Simulation summary

Task: estimate the HSE03 result for rutile MnF₂ (+2.4% biaxial strain in the (001) plane) (remark: not the ground state).
Answer: largest spin moment on one atom 4.653 μB
Experiment gives unstrained MnF2 (rutile, P42/mnm) an ordered moment of 5 μB (for Mn).

Q: What does MACE-MPA-0 (machine-learned potential) give for Ga₂NAs in P3m1 (+1% uniaxial strain along [11-20])?
A: The volume is 17.4 Å³/atom.

Q: What does PBEsol give for Ba₂AsTaO₆ in Pmm2?
A: The formation energy is -2.61 eV/atom.

Task: estimate the GLLB-SC result for CaSnCl₄ in P4/nmm.
Answer: mean electron effective mass 0.70 m_e

Q: What does MEAM (force field) give for Fe₄Ni in I4/mmm?
A: The lowest optical phonon at the zone centre (negative if imaginary) is 165.2 cm⁻¹.

Task: estimate the SevenNet-0 (machine-learned potential) result for B2 AlCo in Pm3̄m (remark: without LO-TO splitting).
Answer: highest zone-center phonon frequency 247 cm-1

Q: What does PBE give for Ga3AlO6 in Cm (-0.75% uniaxial strain along [001])?
A: The longest distance from O to its first shell of neighbours is 2.094 Å and the mean transverse strain is 0.228 %.

Q: What does PBEsol give for TiCrN2 in P3m1?
A: The formation energy is -1.25 eV/atom.